| formula | symmetry | case | theory | remark | result |
|---|---|---|---|---|---|
| adjacent Nb-on-W and C-on-Se substitution pair in suspended monolayer 2H-WSe2 | - | - | rev-vdW-DF2 | such values missed their lab check | transition level above valence band (+1/0) -0.23 eV; transition level below conduction band (+1/0) 1.83 eV; transition level relative to the vacuum level (+1/0) -5.54 eV; transition level above valence band (0/-1) 0.50 eV; transition level below conduction band (0/-1) 1.09 eV; transition level relative to the vacuum level (0/-1) -4.81 eV |
| diamond (C) | - | W_C, M_tot = 0 μ_B at q = +2, M_tot = 1 μ_B at q = +1 | HISS | this method missed its lab check | transition level above valence band (+2/+1) 0.59 eV; transition level below conduction band (+2/+1) 5.43 eV |
| cubic In2O3 | - | Mo_In-V_In complex, In sites: CN = 6 to O, d_avg = 2.19 Å, and CN = 6 to O, d_avg = 2.19 Å, M = 0 μB (q = +2), 1 μB (q = +1), metastable at q = +1 | HISS | one charge is never the lowest (negative U); this method missed its lab check | transition level above valence band (+2/+1) 2.22 eV; transition level below conduction band (+2/+1) 1.32 eV |
| orthorhombic Ta3N5 | - | P_N, Wyckoff position 8f, coordinated by 4 Ta at 2.12 Å on average | G0W0 from r2SCAN + r2SCAN relaxation energies | not converged with the cell's size; not checked against measurements | transition level above valence band (+4/+2) 1.61 eV |
| orthorhombic Sb2Se3 | - | Ru_i | G0W0 from r2SCAN + r2SCAN+rVV10 relaxation energies | a lower state may be missing; less sure for a partly filled d or f shell; not converged with the cell's size; not checked against measurements | transition level above valence band (+3/+2) 0.32 eV |
| cubic InAl3As4 | P-43m | Re_Al, alloy with ordered site occupancies | HSE06 | spin-orbit coupling matters here, and is left out; less sure for a partly filled d or f shell | transition level above valence band (+1/0) 0.74 eV; transition level below conduction band (+1/0) 1.41 eV; transition level above valence band (0/-1) 1.77 eV; transition level below conduction band (0/-1) 0.38 eV |
| interstitial O in amorphous In-Ga-Zn oxide (In:Ga:Zn = 1:1:4) | - | at a site where it rests at charge 0 as a peroxide ion, with O bonded to Zn at 2.00 Å, In at 2.20 Å, and O bonded to Zn at 1.97 Å, Zn at 1.99 Å | r2SCAN | a learned potential made the glass; not checked against measurements, and a related check on crystals missed; one site in one model; includes a lasting rearrangement of the glass | transition level above valence band (0/-2) 0.46 eV |
| GaP | - | V_P, M_tot = 0 μ_B at q = +3, M_tot = 1 μ_B at q = +2 | r2SCAN | one charge is never the lowest (negative U); one charge would lose its carrier to a band; this method missed its lab check | transition level above valence band (+3/+2) -0.06 eV; transition level below conduction band (+3/+2) 1.91 eV |
| luzonite Ga3AlAs4 | - | F_i, alloy with ordered site occupancies | HSE06 | a lower state may be missing; this method missed its lab check | transition level above valence band (+1/-1) 0.26 eV; transition level below conduction band (+1/-1) 1.42 eV |
| monoclinic InAl7N8 | Cm | K_Al, ordered alloy, Wyckoff position 2a, coordinated by 4 N at an average distance of 1.91 Å | DD-RSH-CAM | a lower state may be missing | transition level above valence band (+1/0) 1.52 eV; transition level below conduction band (+1/0) 3.70 eV; transition level above valence band (0/-1) 2.00 eV; transition level below conduction band (0/-1) 3.22 eV |
| MgO | - | O_i, M_tot = 1 μ_B at q = +1, M_tot = 0 μ_B at q = 0 | DD-r2SCAN | - | transition level above valence band (+1/0) 1.49 eV; transition level below conduction band (+1/0) 7.13 eV |
| tetragonal GaAlSb2 | P-4m2 | Cu_Al, alloy with ordered site occupancies | r2SCAN+rVV10 with HSE06 band edges | spin-orbit coupling matters here, and is left out; less sure for a partly filled d or f shell; a charge may not be stable; this method missed its lab check | transition level above valence band (-1/-2) 0.40 eV; transition level below conduction band (-1/-2) 0.69 eV |
| rhombohedral LaAlO3 | - | Au_La | HSE06 | spin-orbit coupling matters here, and is left out; less sure for a partly filled d or f shell; r2SCAN misplaces the host's 4f levels; a charge may not be stable; the host's gap may be too narrow | transition level above valence band (-3/-4) 5.31 eV; transition level below conduction band (-3/-4) 0.16 eV |
| diamond cubic Si | Fd-3m | Ga on Si's site next to Ga on Si's site, net spin 0 μB at charge 0 and 1 μB at charge -1 | DD-r2SCAN | - | transition level above valence band (0/-1) 0.45 eV; transition level below conduction band (0/-1) 0.70 eV |
| BN | F-43m | Fe on B's site, net spin 4 μB at charge +1 and 5 μB at charge 0, in a metastable form at charge +1 | r2SCAN | a lower electronic state was found; this method missed its lab check | transition level above valence band (+1/0) 0.43 eV; transition level below conduction band (+1/0) 4.57 eV |
| substrate-free 1L-BiOCl with one adsorbed H atom | - | - | dielectric-dependent range-separated hybrid r2SCAN | the same atoms are lower as another defect; such values missed their lab check | transition level above valence band (0/-1) 2.45 eV; transition level below conduction band (0/-1) 2.48 eV; transition level relative to the vacuum level (0/-1) -6.35 eV |
| O interstitial in amorphous In-Ga-O (In:Ga = 2:1) | - | at a site where it rests at charge 0 as a peroxide ion, with O bonded to Ga at 2.14 Å, In at 2.24 Å, In at 2.44 Å, and O bonded to Ga at 2.05 Å, In at 2.23 Å, In at 2.40 Å, In at 2.63 Å | r2SCAN | a learned potential made the glass; not checked against measurements, and a related check on crystals missed; a single hole may be bound too weakly; one site in one model; a lower form of another sort isn't counted | transition level above valence band (0/-1) 0.49 eV; transition level above valence band (-1/-2) 0.37 eV |
| alpha-Al2O3 | R-3c | Ca_Al-N_O complex, minimum-energy configuration at every charge state | r2SCAN | the pair may not be bound; not checked against measurements | transition level above valence band (-1/-2) 3.42 eV; pressure coefficient of the transition level's height above the valence band (-1/-2) 12 meV/GPa; pressure coefficient of the transition level's depth below the conduction band (-1/-2) 37 meV/GPa |
| B-Ta2O5 | - | Ti_Ta | DD-RSH-CAM | less sure for a partly filled d or f shell; this method missed its lab check | transition level above valence band (+1/-1) 1.76 eV; transition level below conduction band (+1/-1) 3.88 eV |
| MgAl2O4 spinel | Fd-3m | Rh on Mg's site | HSE06 | less sure for a partly filled d or f shell; the host's gap may be too narrow | transition level above valence band (0/-1) 5.33 eV; transition level below conduction band (0/-1) 1.85 eV; transition level above valence band (-1/-3) 6.71 eV; transition level below conduction band (-1/-3) 0.48 eV |
| alpha-AlF3 | R-3c | Ca on Al's site | DD-RSH-CAM | the carriers may be the host's own; a charge may not be stable; the host's gap may be too wide; this method missed its lab check | transition level above valence band (+1/0) 3.92 eV; transition level below conduction band (+1/0) 11.60 eV |
| cubic In4AsP3 | P-43m | K_i, alloy with ordered site occupancies | HSE06 + a hydrogenic model with r2SCAN's band mass | a lower state may be missing; this method missed its lab check | transition level above valence band (+1/0) 1.15 eV; transition level below conduction band (+1/0) 0.00 eV |
| α-quartz SiO2 | - | V_O-H_i complex, M_tot = 0 μ_B at q = +3, M_tot = 1 μ_B at q = +2 | HSE06 | one charge is never the lowest (negative U); the pair isn't bound at some charges; an unsure charge correction | transition level above valence band (+3/+2) 3.20 eV; transition level below conduction band (+3/+2) 4.62 eV |
| additional cobalt atom in the amorphous GeS2 matrix | - | average of the lowest-energy sites of the cells | r2SCAN+rVV10 on r2SCAN geometries | not checked against measurements; a learned potential made the glass; the guest binds to a flaw of the glass in some cells; charge or spin leaves the guest in some cells; inside a band | transition level above valence band (+3/+2) -0.81 eV; transition level above valence band (+2/+1) -0.26 eV |
| GaAs | - | Mg_Ga-O_As complex, minimum-energy configuration at every charge state | r2SCAN | one charge would lose its carrier to a band | transition level above valence band (-1/-2) 1.02 eV; pressure coefficient of the transition level's height above the valence band (-1/-2) -10 meV/GPa; pressure coefficient of the transition level's depth below the conduction band (-1/-2) 121 meV/GPa |
| sinoite (Si2N2O) | - | Bi_Si, M_tot = 0 μ_B at q = -1, M_tot = 1 μ_B at q = -2 | r2SCAN | it has rearranged away from the named sites; one charge is never the lowest (negative U); this method missed its lab check | transition level above valence band (-1/-2) 5.35 eV; transition level below conduction band (-1/-2) 0.28 eV |
| ferroelectric SrBi2Ta2O9 | - | Na_Bi | DD-RSH-CAM | - | transition level above valence band (+3/+1) 1.57 eV; transition level below conduction band (+3/+1) 2.87 eV |
| 4H-SiC | P6_3mc | N_C-V_Si complex, C_h–Si_k site pair, total magnetization 1 μ_B (q = 0) and 2 μ_B (q = -1) | HSE06 | may be a broken-symmetry spin state | transition level above valence band (0/-1) 1.45 eV; transition level below conduction band (0/-1) 1.69 eV |
| substrate-free 1L-GaTe with one adsorbed Cl atom | - | - | dielectric-dependent range-separated hybrid r2SCAN | such values missed their lab check | transition level above valence band (+1/0) 0.85 eV; transition level below conduction band (+1/0) 1.98 eV; transition level relative to the vacuum level (+1/0) -5.23 eV; transition level above valence band (0/-1) 1.47 eV; transition level below conduction band (0/-1) 1.37 eV; transition level relative to the vacuum level (0/-1) -4.62 eV |
| Zn2SnO4 | P4122 | W on Sn's site | HSE06 | spin-orbit coupling matters here, and is left out; less sure for a partly filled d or f shell; the host's gap may be too narrow | transition level above valence band (+2/+1) 2.67 eV; transition level below conduction band (+2/+1) 0.64 eV |
| cubic InAl3P4 | P-43m | Nb_In, alloy with ordered site occupancies | DD-RSH-CAM | less sure for a partly filled d or f shell | transition level above valence band (+2/+1) 0.37 eV; transition level below conduction band (+2/+1) 2.18 eV; transition level above valence band (+1/0) 0.96 eV; transition level below conduction band (+1/0) 1.59 eV |
| cubic SrTiO3 | - | Rh_Sr | DD-RSH-CAM | less sure for a partly filled d or f shell | transition level above valence band (+3/+2) 0.38 eV; transition level below conduction band (+3/+2) 3.88 eV; transition level above valence band (+2/+1) 1.14 eV; transition level below conduction band (+2/+1) 3.13 eV |